First-principles data

r2SCAN+rVV10 predicts that SrBi2As2 (space group R-3m) has an average Sr Bader charge of 1.44 e, an average Bi Bader charge of 0.31 e and an average As Bader charge of -1.03 e. r2SCAN+rVV10 predicts that K2Se2 (space group P-62m) has an average K Bader charge of 0.80 e and an average Se Bader charge of -0.80 e. r2SCAN+rVV10 gives orthorhombic Fr2Li2HfPo4 (space group C222, #21) an average Fr Bader charge of 0.77 e, an average Li Bader charge of 0.87 e, an average Hf Bader charge of 1.60 e and an average Po Bader charge of -1.22 e. r2SCAN gives orthorhombic ZrRhPdAu intermetallic (space group Pmmm, #47) an average Zr Bader charge of 1.82 e, an average Rh Bader charge of -0.60 e, an average Pd Bader charge of -0.49 e and an average Au Bader charge of -0.73 e. r2SCAN predicts that ZnGa5Al4 (space group C2/m) has an average Zn Bader charge of -0.48 e, an average Ga Bader charge of -0.42 e and an average Al Bader charge of 0.64 e. r2SCAN gives tetragonal La5AgAl4 intermetallic (space group P4/mmm, #123) an average La Bader charge of 1.12 e, an average Ag Bader charge of -1.11 e and an average Al Bader charge of -1.12 e. r2SCAN+rVV10 predicts that monoclinic Tl4OIF (space group P2_1/m, #11) has an average Tl Bader charge of 0.65 e, an average O Bader charge of -1.18 e, an average I Bader charge of -0.59 e and an average F Bader charge of -0.81 e. r2SCAN gives Ba2EuCu3O7 (space group Pmmm) an average Ba Bader charge of 1.56 e, an average Eu Bader charge of 2.05 e, an average Cu Bader charge of 1.11 e and an average O Bader charge of -1.22 e. r2SCAN predicts that BaPt2Ga2 (space group P21/c) has an average Ba Bader charge of 1.36 e, an average Pt Bader charge of -1.13 e and an average Ga Bader charge of 0.45 e. r2SCAN predicts that CoNi6Cu2 (space group P-6m2) has an average Co Bader charge of 0.13 e, an average Ni Bader charge of -0.03 e and an average Cu Bader charge of 0.03 e. r2SCAN+rVV10 gives orthorhombic ZnC4N6 (space group Pnma, #62) an average Zn Bader charge of 1.38 e, an average C Bader charge of 1.86 e and an average N Bader charge of -1.47 e. r2SCAN gives YMnS3 (space group Pnma) an average Y Bader charge of 2.05 e, an average Mn Bader charge of 1.33 e and an average S Bader charge of -1.13 e. r2SCAN+rVV10 predicts that orthorhombic Sr6AsS4 (space group Cmcm, #63) has an average Sr Bader charge of 1.43 e, an average As Bader charge of -2.07 e and an average S Bader charge of -1.55 e. r2SCAN predicts that monoclinic RbAu(IO3)4 (space group C2, #5) has an average Rb Bader charge of 0.90 e, an average Au Bader charge of 1.27 e, an average I Bader charge of 2.68 e and an average O Bader charge of -1.07 e. r2SCAN predicts that orthorhombic V2CoNi6 intermetallic (space group Fmmm, #69) has an average V Bader charge of 1.06 e, an average Co Bader charge of -0.23 e and an average Ni Bader charge of -0.32 e. r2SCAN+rVV10 predicts that cubic Zn4TeSe3 (space group P-43m, #215) has an average Zn Bader charge of 0.77 e, an average Te Bader charge of -0.59 e and an average Se Bader charge of -0.83 e. r2SCAN gives orthorhombic ZrPd6Zn5 intermetallic (space group Cmmm, #65) an average Zr Bader charge of 1.75 e, an average Pd Bader charge of -0.60 e and an average Zn Bader charge of 0.37 e. r2SCAN+rVV10 gives monoclinic Sb5O7F (space group C2/m, #12) an average Sb Bader charge of 1.96 e, an average O Bader charge of -1.29 e and an average F Bader charge of -0.81 e. r2SCAN predicts that monoclinic Ba3Y2Cu2PtO10 (space group C2/m, #12) has an average Ba Bader charge of 1.58 e, an average Y Bader charge of 2.20 e, an average Cu Bader charge of 1.04 e, an average Pt Bader charge of 1.45 e and an average O Bader charge of -1.27 e. r2SCAN gives tetragonal Hf3Ni2Zn intermetallic (space group P4/mmm, #123) an average Hf Bader charge of 1.32 e, an average Ni Bader charge of -1.42 e and an average Zn Bader charge of -1.10 e. r2SCAN gives monoclinic YZr5N4 (yttrium zirconium nitride) (space group C2/m, #12) an average Y Bader charge of 1.77 e, an average Zr Bader charge of 1.23 e and an average N Bader charge of -1.98 e. r2SCAN gives trigonal HfTi2C3 (hafnium titanium carbide) (space group P-3m1, #164) an average Hf Bader charge of 2.01 e, an average Ti Bader charge of 1.81 e and an average C Bader charge of -1.87 e. r2SCAN predicts that tetragonal Sc5Mg4Ti intermetallic (space group P4/mmm, #123) has an average Sc Bader charge of 0.82 e, an average Mg Bader charge of -0.59 e and an average Ti Bader charge of -1.78 e. r2SCAN gives La5O2NS4 (space group C2/m) an average La Bader charge of 1.96 e, an average O Bader charge of -1.36 e, an average N Bader charge of -1.71 e and an average S Bader charge of -1.34 e. r2SCAN gives trigonal BaCaPt2Sn2 intermetallic (space group P-3m1, #164) an average Ba Bader charge of 1.34 e, an average Ca Bader charge of 1.36 e, an average Pt Bader charge of -1.44 e and an average Sn Bader charge of 0.09 e. r2SCAN+U+rVV10 gives trigonal Cs3NaMn2I9 (cesium sodium manganese iodide) (space group P-3m1, #164) an average Cs Bader charge of 0.85 e, an average Na Bader charge of 0.85 e, an average Mn Bader charge of 1.22 e and an average I Bader charge of -0.65 e. r2SCAN gives orthorhombic Hf2Co2Cu intermetallic (space group Immm, #71) an average Hf Bader charge of 1.46 e, an average Co Bader charge of -1.16 e and an average Cu Bader charge of -0.58 e. r2SCAN predicts that triclinic AgTi4(PO4)6 (space group P-1, #2) has an average Ag Bader charge of 1.11 e, an average Ti Bader charge of 2.47 e, an average P Bader charge of 3.91 e and an average O Bader charge of -1.44 e. r2SCAN predicts that MgRhCuZn (space group F-43m) has an average Mg Bader charge of 1.59 e, an average Rh Bader charge of -1.30 e, an average Cu Bader charge of -0.42 e and an average Zn Bader charge of 0.13 e. r2SCAN gives cubic RuRhP (ruthenium rhodium phosphide) (space group F-43m, #216) an average Ru Bader charge of 0.14 e, an average Rh Bader charge of -0.10 e and an average P Bader charge of -0.04 e. r2SCAN gives orthorhombic YAu2Zn intermetallic (space group Pnma, #62) an average Y Bader charge of 1.82 e, an average Au Bader charge of -1.03 e and an average Zn Bader charge of 0.24 e. r2SCAN gives orthorhombic BaCu2GaAl2 intermetallic (space group Cmcm, #63) an average Ba Bader charge of 1.08 e, an average Cu Bader charge of -1.09 e, an average Ga Bader charge of -0.58 e and an average Al Bader charge of 0.84 e.